First-principles data

Q: What does r2SCAN+rVV10 give for a full inhibitor layer of 3-hexyne (bound by hexyne + H* → C6H11*) on TiN(111), with a full layer of O in the places of the next N, and H on one O in three (1.62 nm² cell, 3.1 molecules per nm²)?
A: The mean length of the C-O bonds to the surface is 1.41 Å, the mean Bader charge of a molecule's largest adsorbed fragment is 0.61 e and the change in the cell's dipole moment from the uninhibited surface (positive if its positive end points outward) is 0.02 e Å.